Task: estimate the HSE06 with spin-orbit coupling result for GaHgSbTe (R3m).
Answer: k-space distance between the Weyl points nearest E_F (HSE06) 0.00 Å⁻¹ and log10 conduction-band electron density (cm⁻³, HSE06, T = 300 K) 17.4